Computed values

## 4H-SiC, carbon self-interstitial, 4H polytype, charge -2, on the C site with 4 Si at 1.89 Å, atom: C with 1 C at 1.47 Å and 4 Si at 1.70 to 2.24 Å, part of the defect
r2SCAN ΔSCF results
remark: such values missed their lab check
C 1s binding energy minus its site-averaged value in the defect-free lattice: -2.61 eV
initial-state contribution to the C 1s core-level shift relative to the average over C sites in the perfect crystal: -2.31 eV
core-hole screening component of the C 1s XPS chemical shift with respect to the mean over carbon sites in the defect-free crystal: -0.30 eV

## bare Cu(111) surface, C atom (bonded to 2 H, and to 3 Cu of the surface) of intact adsorbed CH2, θ = 1.14 nm⁻²
RPBE ΔSCF on r2SCAN+rVV10 geometries results
remark: not checked against measurements
C 1s chemical shift from carbon bonded to 4 H in the free CH4 molecule, vacuum-referenced by adding the adsorbate-free surface's work function: -3.51 eV

## silylated SiO2 (α-cristobalite, (101) face) with 2.4 –OSi(CH₃)₃ and 2.4 residual OH per nm², C atom (bonded to 3 H and Al; one of 2 alike) of intact adsorbed AlMe2Cl, θ = 0.61 nm⁻²
HSE06 ΔSCF on r2SCAN+rVV10 geometries results
remark: not checked against measurements; one of several forms of this termination
C 1s core-level shift (CLS) referenced to C coordinated by 3 H and Al in the free AlMe2Cl molecule: -1.89 eV

## bare Ru(0001) surface, C atom (in C2H5Zn; bonded to 3 H and C) of the adsorbed product of the step ZnEt2 → ZnEt* + Et*, θ = 0.99 nm⁻²
r2SCAN ΔSCF on r2SCAN+rVV10 geometries results
remark: not checked against measurements; the product may have lower forms; a charge-transfer final state, so the main line may lie higher
ΔEB(C 1s) relative to C bonded to 3 H and C in ZnEt2(g), after adding the adsorbate-free surface's work function Φ: -1.21 eV
final-state (screening) part of the C 1s shift (relative to C bonded to 3 H and C in gaseous ZnEt2, after adding the adsorbate-free surface's work function): -1.74 eV